DFT results

Q: What does HSE06 on r2SCAN geometries give for an O atom (bonded to 1 In, 1 Ga and 1 Zn; 3.34 Å from the defect) at an O vacancy holding two H (charge +2; as one H on metal and a hydroxyl; the missing O was bonded to 2 In, 1 Ga and 1 Zn; nearest metals Zn at 1.9 Å, In at 2.2 Å, Ga at 2.4 Å, In at 2.6 Å and Zn at 3.2 Å) in amorphous multicomponent oxide with In, Ga and Zn cations in a mole ratio of 2:1:2 (remark: such values missed their lab check; a learned potential made the glass)?
A: The ¹⁷O quadrupolar coupling constant C_Q is 4.64 MHz.

Task: estimate the r2SCAN molecular dynamics result for the recoil ejection of TiO from the surface of initially bare TiN(100), then modified (N replaced by O: 1.4 per nm²) (kick along the outward normal to the group TiO as a whole with ligands that it shared with its neighbours, which has 4 Ti-N and 4 O-Ti bonds to the surface and whose Ti lies 0.20 Å below the highest atom, 0.71 nm² cell at 0 K, one trajectory after a recoil of 11.17 eV).
Answer: maximum magnitude of the restoring force acting on the outgoing TiO 5.13 eV/Å, height gain of the TiO at peak restoring force 1.56 Å, angle between the TiO velocity and the surface normal at the moment of escape 22 deg, tangential translational energy of the TiO fragment as it breaks free of the surface 0.11 eV, rotational and vibrational kinetic energy of TiO on leaving the surface 0.51 eV and slab kinetic energy as TiO clears the surface 0.71 eV

Task: estimate the ωB97M-V/C-PCM//B3LYP-D4 result for the conversion of In(OH)2(OIn(OH)2(H2O))(H2O) into InBr(OH)2(H2O) and In(OH)3(H2O) by reaction with HBr in water (undissociated molecules at 1 mol/L in pure water, no explicit solvent) (remark: checked against only a few measurements).
Answer: free energy of reaction ΔGr (T = 25 °C) -63.8 kJ mol⁻¹

Task: estimate the harmonic transition-state theory on RPBE//rev-vdW-DF2 result for the reaction SiICH2CHCH2* → CH2CHCH2* + SiI* on Ni-terminated δ-Ni2Si(100) (axes b < a < c) (remark: the saddle has no imaginary mode on a rigid slab; an earlier saddle may be higher).
Answer: log10 of the rate constant of the forward reaction in s⁻¹ at 200 °C 4.6, log10 of the rate constant of the forward reaction in s⁻¹ at 300 °C 6.1 and log10 of the rate constant of the forward reaction in s⁻¹ at 400 °C 7.2

Q: What does DFT-LDA give for a stack of MoSe2, WSe2 and WSe2 (bottom to top) in AbA BcB CaC stacking (sites lettered from the bottom, anions in capitals, strained to a common lattice) (remark: not checked against measurements)?
A: The a is 3.250 Å, the electrostatic potential jump from the vacuum below to the vacuum above is -87.9 mV and the out-of-plane 2D polarization (positive upward) is -0.778 pC/m.

Q: What does transition-state theory on PBEsol with r2SCAN+rVV10's prefactor give for Cu/W(110), single adatom at a close-packed step (remark: the same calculation in r2SCAN+rVV10 missed its lab check on barriers)?
A: The hop-over (roll-over) step-descent rate per path at 25 °C is 2000 s⁻¹, the hop-over (roll-over) step-descent rate per path at 100 °C is 110000 s⁻¹, the hop-over (roll-over) step-descent rate per path at 250 °C is 1.1e+07 s⁻¹ and the hop-over (roll-over) step-descent rate per path at 400 °C is 1.4e+08 s⁻¹.

Q: What does PBEsol at r2SCAN's lattice give for Sr on Hf's site next to interstitial H in HfZrO4 (Pc) (polar orthorhombic phase, Hf and Zr in alternate (001) planes, charge -1, C1 symmetry, local vibrational mode: the 2nd highest of 2, a bend or wag of H across its bond to O)?
A: The harmonic vibrational wavenumber is 928 cm⁻¹.

Q: What does r2SCAN-D4//ωB97X-D3(BJ) give for the gas-phase ion-pair formation e⁻ + Ga(OMe)3 → Ga(OMe)2⁻ + OCH3⁺ (rearranged) + e⁻ (remark: not checked against measurements)?
A: The minimum energy thermochemically required for the reaction at 0 K is 8.76 eV.

Q: What does transition-state theory on optB88-vdW//r2SCAN+rVV10 give for the reaction [C5H7O2]* + HfCl4 → Cl* + [C5H7O2]HfCl3* at a full inhibitor layer of acetylacetone (enol) (bound by Hacac + OH* → C5H7O2* + H2O; 3.3 per nm²) on amorphous HfO2 with 6.7 OH per 100 Å² of surface (1.19 nm² cell, gas at 10 Pa) (remark: not checked against measurements; from a constrained structure, not a true saddle; in the adsorbed product the ligand only bridges to the surface; one patch of a glass that a learned potential made; the product can fall back, so it assumes a further step that takes 1 s; the top may be a constrained point on the way into the layer; with estimated vibrations)?
A: The log10 of the net turnover frequency in s⁻¹ at 150 °C, neglecting competing reactions is 3.7, the log10 of the net turnover frequency in s⁻¹ at 250 °C, neglecting competing reactions is 2.2 and the log10 of the net turnover frequency in s⁻¹ at 350 °C, neglecting competing reactions is -0.4.

Q: What does transition-state theory on optB88-vdW//r2SCAN+rVV10 give for the reaction Ru(tmm)(CO)3 → Ru(tmm)(CO)2* + CO (Ru(tmm)(CO)3 = tricarbonyl(trimethylenemethane)ruthenium) at a full inhibitor layer of acetic acid (bound by AcOH + NH2* → C2H3O2* + NH3; 4.3 per nm²) on a-Si3N4 slab terminated by NH2 (4.3 nm⁻²) and NH (4.3 nm⁻²) (1.16 nm² cell, gas at 10 Pa) (remark: not checked against measurements; a spectator ligand has slipped on or left its metal; from a constrained structure, not a true saddle; its edge-sharing tetrahedra may be unusually reactive; one patch of a glass that a learned potential made; the constraint may raise the top; the slab has a lower form; the true top may be higher; with estimated vibrations)?
A: The log10 of the net turnover frequency in s⁻¹ at 150 °C, neglecting competing reactions is -19.0, the log10 of the net turnover frequency in s⁻¹ at 250 °C, neglecting competing reactions is -15.4 and the log10 of the net turnover frequency in s⁻¹ at 350 °C, neglecting competing reactions is -13.0.

Q: What does r2SCAN meta-GGA give for Gd-doped antipolar orthorhombic Pbca Hf0.5Zr0.5O2 with 18.8% Gd on the cation sites and 4.69% charge-compensating O vacancies on the O sites (stress-free, one quasi-random Hf13Zr13Gd6O61 cell) (remark: not checked against measurements; the antipolar phase is strongly distorted; a more distorted form of the stress-free antipolar phase is lower)?
A: The pseudocubic short-axis length is 5.125 Å, the intermediate pseudocubic lattice constant is 5.173 Å and the maximum pseudocubic lattice parameter is 5.247 Å.

Q: What does r2SCAN+rVV10 give for a surface O atom (bonded to Si; accepting an H bond from N, accepting 2 H bonds from O; 0.1 Å below the adsorbate-free surface's top heavy atom) beside reacted HNEtMe (turned into C3H10N (with H from the slab, with no bond to the surface)) on OH-terminated α-cristobalite SiO2(101) bearing 4.9 single Si–OH groups per square nanometer (coverage 0.61 per nm²) (remark: other products may be lower)?
A: The bonded O–Si distance is 1.58 Å, the min. accepted H-bond length (H···A, donor O) is 2.12 Å and the H-bond distance as acceptor, measured to the H on the donor N is 1.43 Å.

Q: What does RPBE + transition-state theory with r2SCAN vibrations give for Al–vacancy pair on the Sc sublattice in ScAl (#221) (remark: the same calculation in r2SCAN missed its lab check on diffusion in compounds)?
A: The log10(D_defect / cm² s⁻¹) at 300 °C is -13.5.

Task: estimate the HSE06 on r2SCAN geometries result for a Ga atom (with a share of the trapped electrons; neighbours O at 1.88, 1.92 and 1.95 Å; nearest metal Zn at 2.44 Å; 4.25 Å from the defect) at an O vacancy holding one H (charge -1; as H on metal; the missing O was bonded to 2 In and 1 Zn; nearest metals In at 2.0 Å, In at 2.1 Å, Zn at 2.7 Å, Zn at 3.5 Å and In at 3.6 Å) in amorphous InGaZnO4 with a low mass density of 5.53 g cm⁻³ (remark: such values missed their lab check; a learned potential made the glass; it may ionize in a larger cell; metals trap two of the electrons, and in HSE06 such forms are almost never as stable as charge +1).
Answer: ⁷¹Ga C_Q -27.3 MHz and EFG asymmetry parameter η 0.63

Q: What does PBEsol ΔSCF on r2SCAN+rVV10 geometries give for a surface Si atom (bonded to 3 Si, and to Si of the adsorbate; 0.4 Å below the adsorbate-free surface's top heavy atom) beside intact adsorbed SiH2(NMe2)2 on bare Si(100), with buckled dimers (p(2×2)) (coverage 0.85 per nm²) (remark: its lab check passed, but had no case like this; partly dissociated, with a bond stretched by over 18%)?
A: The Si 2p3/2 XPS peak position on a binding-energy scale zeroed at the adsorbate-free surface's vacuum level and calibrated with one measured line is 104.28 eV and the binding energy offset of the silicon 2p3/2 photoemission peak from the substrate's own peak is -0.06 eV.

Task: estimate the optB88-vdW//rev-vdW-DF2 result for cyclo[C(CH3)(O)CHCHCHCH] adsorbed on Ru(0001) (remark: the same calculation in rev-vdW-DF2 missed its lab check).
Answer: E_form (ref. CH4(g), H2O(g), H2(g)) 4.85 eV